Formula  Space group  System  Functional  Remark  Result
cubic RuRhPtAl  F$\bar{4}$3m  -  PET-OMat-S (machine-learned potential)  -  single-crystal elastic constant C11 184.6 GPa; single-crystal elastic constant C12 235.8 GPa; single-crystal elastic constant C44 74.80 GPa
cubic MnIrCuZn  F$\bar{4}$3m  -  PET-OMat-S (machine-learned potential)  not the ground state  single-crystal elastic constant C11 147.2 GPa; single-crystal elastic constant C12 169.8 GPa; single-crystal elastic constant C44 94.56 GPa
cubic Cu$_2$Se  Pn$\bar{3}$m  -  DFT-r2SCAN  -  single-crystal elastic constant C11 55.73 GPa; single-crystal elastic constant C12 58.66 GPa; single-crystal elastic constant C44 0.53 GPa; VRH shear modulus G 0.67 GPa; VRH Young's modulus 2.01 GPa
tetragonal Sc$_4$Ni  I4/m  -  PET-OMat-S (machine-learned potential)  -  single-crystal elastic constant C11 62.37 GPa; single-crystal elastic constant C12 54.44 GPa; single-crystal elastic constant C13 42.75 GPa; single-crystal elastic constant C33 111.6 GPa; single-crystal elastic constant C44 31.93 GPa
rhombohedral CuGaTi$_2$Se$_6$  R3  -  MACE-MPA-0 (machine-learned potential)  -  single-crystal elastic constant C11 47.98 GPa; single-crystal elastic constant C12 20.18 GPa; single-crystal elastic constant C13 6.81 GPa; single-crystal elastic constant C33 47.59 GPa; single-crystal elastic constant C44 -15.62 GPa
rhombohedral Au$_6$Cd  R$\bar{3}$  -  PET-MAD-S 1.6 (machine-learned potential)  -  single-crystal elastic constant C11 133.9 GPa; single-crystal elastic constant C12 87.98 GPa; single-crystal elastic constant C13 72.38 GPa; single-crystal elastic constant C33 154.6 GPa; single-crystal elastic constant C44 7.17 GPa
B2 CoSi  -  -  WC  doubtful: the cell is unstable against strain in DFT  single-crystal elastic constant C11 206.7 GPa; single-crystal elastic constant C12 230.9 GPa; single-crystal elastic constant C44 73.64 GPa
Ru5Pt2Ni  R-3m  -  MACE-MPA-0 (machine-learned potential)  -  single-crystal elastic constant C11 368.2 GPa; single-crystal elastic constant C12 264.8 GPa; single-crystal elastic constant C13 126.0 GPa; single-crystal elastic constant C33 472.0 GPa; single-crystal elastic constant C44 -46.98 GPa
trigonal B$_4$P$_2$NSb  P3m1  -  PET-OMAD-S (machine-learned potential)  -  single-crystal elastic constant C11 82.54 GPa; single-crystal elastic constant C12 278.4 GPa; single-crystal elastic constant C13 65.16 GPa; single-crystal elastic constant C33 400.3 GPa; single-crystal elastic constant C44 73.51 GPa
trigonal Ca$_3$Ga$_3$Sn$_2$VO$_{14}$  P321  -  PET-OMAD-S+D3(BJ) (machine-learned potential)  -  single-crystal elastic constant C11 97.56 GPa; single-crystal elastic constant C12 133.6 GPa; single-crystal elastic constant C13 81.72 GPa; single-crystal elastic constant C33 222.7 GPa; single-crystal elastic constant C44 8.91 GPa
tetragonal VIr$_3$Ga$_2$  P4/mmm  at 5 GPa  DFT-r2SCAN  doubtful  single-crystal elastic constant C11 499.0 GPa
trigonal ScSiIO$_6$  P312  -  MACE-MPA-0 (machine-learned potential)  -  single-crystal elastic constant C11 221.1 GPa; single-crystal elastic constant C12 218.3 GPa; single-crystal elastic constant C13 133.0 GPa; single-crystal elastic constant C33 296.0 GPa; single-crystal elastic constant C44 91.63 GPa